Simulation summary

4H-SiC(000-1) with one H per top C atom, after an uptake of 2.0 HCl nm⁻², reaction HCl(g) → HCl(surface, split or whole), 0.98 nm^2 surface supercell
functional: rev-vdW-DF2//r2SCAN+rVV10
remark: r2SCAN+rVV10 missed its lab check on metals; a rebuilt layer, which a real surface needn't reach; on the hexagonally stacked one of this polytype's two terraces
cumulative average reaction energy up to this coverage, starting from zero: -0.41 eV
ΔEr averaged over the coverage interval starting at 1.0 nm⁻² and ending at this coverage: -0.35 eV

an O vacancy in amorphous In-Mg oxide (In:Mg = 5:1)
functional: HSE06 hybrid DFT
remark: a learned potential made the glass; probably too shallow; leaves out levels buried in the valence band; some of its traps are shallow in r2SCAN, and may ionise in a larger cell
std. dev. over sites of the occupied defect KS level, charge 0: 0.35 eV

Si(100)-(2×1), with one H on each dimer atom, etch step (*Si)2SiI2 + I(g) → (*Si)SiI3 + *Si• (I• breaking the Si-Si back bond; once the site has reacted with 1 HI), 1.18 nm² cell
functional: HSE06-D3(BJ)//r2SCAN+rVV10 with a ωB97M-V cluster correction
remark: not checked against measurements; its electronic state is in doubt; without the halogen atom's spin-orbit coupling
energy of the product relative to the separated reactants: -0.59 eV

atomic H adsorbed on Al/Co-terminated CoAl(110) precovered with 3.3 N(CH3)2 per nm², 0.91 nm² cell
functional: optB88-vdW//rev-vdW-DF2
remark: the same calculation in rev-vdW-DF2 missed its lab check on clean surfaces
formation energy relative to H2(g): -0.69 eV
adsorption energy difference from the bare surface (positive if weaker): -0.01 eV

cubic rocksalt (B1) GaN with strontium and germanium substituting 4.17% and 4.17% of the cations, respectively, σ = 0, single SQS configuration, Ga44Sr2Ge2N48
functional: DFT-LDA
remark: not checked against measurements
a lattice parameter: 4.233 angstrom

freestanding (112)-oriented tetragonal ZrO2 (P42/nmc) thin film with a thickness of 8 cation layers, hkl for a 3.6 × 3.6 × 5.2 Å cell, 1 O_ads (peroxo) per 37 Å² cell per side
functional: LDA on r2SCAN+rVV10 geometries
remark: not checked against measurements; the bare film is only metastable
peroxide formation energy per added O, referenced to the clean slab and O2 (negative = exothermic): -0.854 eV

β-Ga2O3 (C2/m), Be on Ga's site next to interstitial H, charge +1, spin 1/2, on the Ga site with 4 O at a mean 1.84 Å, about C1 symmetry, nucleus: O with 1 Be at 1.73 Å and 2 Ga at 1.93 to 2.11 Å, with the most spin
functional: HSE06 hybrid DFT
principal component of A(¹⁷O) with the smallest absolute value: 45.7 MHz
intermediate-magnitude principal value of the ¹⁷O hyperfine tensor: 47.5 MHz
largest-magnitude principal value of the ¹⁷O hyperfine tensor: -297 MHz
core-polarization contribution to the ¹⁷O isotropic hyperfine coupling constant: 98.3 MHz

cubic O3Sc2, fluorine-zirconium pair (F_O–Zr_Sc), charge -2, on the Sc site with 6 O at 2.08 to 2.16 Å, atom: F with 3 Sc at 2.15 to 2.28 Å, 1 Zr at 2.62 Å and 4 O at 2.68 to 2.77 Å, part of the defect
functional: r2SCAN ΔSCF
remark: such values missed their lab check, which had only other elements
F 1s binding energy minus that of fluorine substituting for oxygen in charge state +1: -1.33 eV
initial-state contribution to the F 1s core-level shift relative to substitutional F on the O site in charge state +1: -1.08 eV
core-hole screening contribution to the F 1s binding-energy shift with respect to substitutional F_O with charge +1: -0.25 eV

dissociation of adsorbed CH3CH2OH into adsorbed CH3CHOH and H on PF3-precovered Mo(110) (3.6 PF3 per nm²), cell cross-section 1.12 nm^2
functional: harmonic transition-state theory on r2SCAN+rVV10//rev-vdW-DF2
remark: the same calculation in rev-vdW-DF2 missed its lab check on clean surfaces' barriers
decadic logarithm of the forward rate coefficient in s⁻¹ at 200 °C: 6.7
decadic logarithm of the forward rate coefficient in s⁻¹ at 300 °C: 7.7
decadic logarithm of the forward rate coefficient in s⁻¹ at 400 °C: 8.5
log10 of the backward rate constant in site⁻¹ s⁻¹ at 300 °C and unit coverages: 1.7

(001) facet of monoclinic-phase HfO2, fluorinated to 7.6 bridging F per nm², surface Hf atom (bonded to 4 O and 2 F, and to F of the adsorbate; 1.0 Å below the adsorbate-free surface's top heavy atom) beside intact adsorbed MoF6, coverage = 0.95/nm2
functional: PBEsol ΔSCF on r2SCAN+rVV10 geometries
remark: its lab check passed, but had no case like this; one of several forms of this termination; the surface is metastable, as it has a lower form; partly dissociated, with a bond stretched by over 18%; at best metastable, as a reacted form is lower; less sure for a transition metal in a compound
Hf 4f7/2 BE shift from the substrate signal: 0.87 eV

Rh(CH2CHCH2)(CO)* on Rh(100)
functional: r2SCAN+rVV10//rev-vdW-DF2
remark: the same calculation in rev-vdW-DF2 missed its lab check
formation energy referenced to solid Rh and gas-phase CH4, H2O and H2: 3.25 eV

C (Fd-3m), Be on C's site next to a vacancy of C, charge -2, spin 1, about C3v symmetry, nucleus: C with 4 C at 1.51 to 1.55 Å, 1.51 Å from the atom with the most spin, mean of 6 alike
functional: r2SCAN on HSE06 geometries
Voronoi atomic spin population ρ: 0.001 electrons